With r²SCAN+rVV10, we obtain for the short-circuited TiC(111)/Pca2_1-HfO2(001)/TiC(111) heterostructure with each electrode terminated by its Ti plane (8 cation layers, rock-salt TiC strained to match the film, abrupt interfaces, single domain, polarization referenced to cubic fluorite) (remark: the same calculation in HSE06 missed its lab check; the film became distorted at an interface) an electron barrier height for polarization directed away from the interface of 1.07 eV, an electron Schottky barrier height with polarization pointing toward the interface of 0.55 eV, a Schottky barrier for holes Φ_Bp (P away from the contact) of 3.85 eV and a hole Schottky barrier height with polarization pointing toward the interface of 4.38 eV. With PBEsol on r²SCAN+rVV10 geometries, we obtain for a shorted capacitor of polar (Pca21) Hf0.5Zr0.5O2 (001) on Ti-ended TiN(111) and under Au(111) (8 cation planes thick, ordered alloy, rock-salt TiN and fcc Au strained to fit the film, abrupt single-domain model, polarization counted from cubic fluorite, polarized toward the top interface) (remark: the same calculation in HSE06 missed its lab check; an electrode reconstructed) an electron barrier height for polarization directed away from the interface of 1.07 eV, an electron Schottky barrier height with polarization pointing toward the interface of 3.13 eV, a Schottky barrier for holes Φ_Bp (P away from the contact) of 3.06 eV and a hole Schottky barrier height with polarization pointing toward the interface of 1.00 eV. Calculations on a shorted capacitor of polar (Pca21) Hf0.5Zr0.5O2 (001) between N-ended ZrN(111) electrodes (8 cation planes thick, ordered alloy, rock-salt ZrN strained to fit the film, abrupt single-domain model, polarization counted from cubic fluorite) with RPBE on r²SCAN+rVV10 geometries (remark: the same calculation in HSE06 missed its lab check; the electrode is strained by up to 6.7%; an electrode reconstructed) yield an electron barrier height for polarization directed away from the interface of 0.60 eV, an electron Schottky barrier height with polarization pointing toward the interface of 1.10 eV, a Schottky barrier for holes Φ_Bp (P away from the contact) of 3.58 eV and a hole Schottky barrier height with polarization pointing toward the interface of 3.08 eV. With HSE06 band edges on the r²SCAN+rVV10 line-up, we obtain for a shorted capacitor of polar (Pca21) Hf0.5Zr0.5O2 (001) on Ti-ended TiN(111) and under Nb-ended NbN(111) (8 cation planes thick, ordered alloy, rock-salt TiN and rock-salt NbN strained to fit the film, abrupt single-domain model, polarization counted from cubic fluorite, polarized away from the top interface) (remark: this method missed its lab check; an electrode reconstructed; the film became distorted at an interface) an electron barrier height for polarization directed away from the interface of 1.43 eV, an electron Schottky barrier height with polarization pointing toward the interface of 0.81 eV, a Schottky barrier for holes Φ_Bp (P away from the contact) of 4.31 eV and a hole Schottky barrier height with polarization pointing toward the interface of 4.93 eV.